Calculated properties

WMoSi4 (Cmme), (110) surface, 5.9 Å film; GGA-PBE; ⟨d_NN⟩: 2.434 Å; extent of the slab's atomic coordinates along the surface normal: 5.449 Å; closest atom–atom distance: 2.332 Å
lonsdaleite (carbon), (10-10)-oriented surface, H-terminated 4.4 Å slab; GGA-PBE; nucleus-to-nucleus film thickness excluding hydrogen atoms: 2.851 Å; shortest distance between non-H atoms: 1.533 Å
thortveitite-type cadmium pyrovanadate, (110)-oriented surface, film thickness 16.6 Å; TPSS (remark: doubtful: it includes the strain energy of another functional's geometry); surface energy per unit area: 0.35 J/m2
TiW (Cmmm), (010) surface, 6.8 Å film; EAM (force field); surface energy per unit area: 1.93 J/m2
Pd₄Ni₂Sn₂Ge (Pm, no. 6); MACE-MPA-0 (machine-learned potential); G_Hill: 27.44 GPa; aggregate Young's modulus Y (VRH): 76.93 GPa; maximum zone-centre phonon frequency ω_max of the modelled cell: 270.2 cm-1; ν_H: 0.402; polycrystalline longitudinal sound velocity: 4.115 km/s; v_t (polycrystal): 1.667 km/s
Ti2TaCo9 (P4/mmm); GGA-PBE; formation energy per atom: -0.25 eV/atom
NiAu (C2/m, no. 12), (001)-oriented surface, film thickness 8.6 Å; GGA-PBEsol; density of states within about 0.2 eV of the Fermi energy: 1.298 states/eV per atom; spin polarization near the Fermi level: -63.83 %; maximum local spin moment: 0.555 μB
Na₃Ag₂Cl₅ (C2/m, no. 12), (100)-oriented surface, film thickness 11.5 Å; GGA-PBE; ⟨d_NN⟩: 2.635 Å; extent of the slab's atomic coordinates along the surface normal: 10.46 Å; closest atom–atom distance: 2.495 Å
CsNC (Amm2, no. 38), (010)-oriented surface, film thickness 17.2 Å; LDA; ionization energy: 5.93 eV
MgZn3O4 (Amm2), neutral Zn vacancy (site 1 of 2), 32-atom cell, from the pure elements; SevenNet-l3i5 (machine-learned potential); formation energy E_f: 5.37 eV
Ca₂Al₇GaO₁₄ (P1, no. 1); GGA-PBE; bulk modulus B: 110 GPa
TaWMo (I4mm, no. 107), (100)-oriented surface, film thickness 6.4 Å; SevenNet-0 (machine-learned potential); surface energy per unit area: 3.53 J/m2
CdHg₂STe₂ (P3m1, no. 156); GGA-PBE (remark: doubtful); second-order elastic constant C44: 11.93 GPa; ν_H: 0.356; polycrystalline longitudinal sound velocity: 2.868 km/s; v_t (polycrystal): 1.356 km/s; elastic Debye temperature θ_D: 141.7 K
zinc-blende SiGe (F-43m, no. 216), (110)-oriented surface, H-terminated 3.9 Å slab; LDA; ionization energy: 5.11 eV
wurtzite magnesium telluride, (11-20)-oriented surface, film thickness 11.5 Å; HSE06@PBE; electron affinity χ: 2.98 eV
HfSn3S8 (Cm), Bi substituting for Sn (site 3 of 3), 1 in 6; MACE-MPA-0+D3(BJ) (machine-learned potential); substitution energy E_sub: 1.18 eV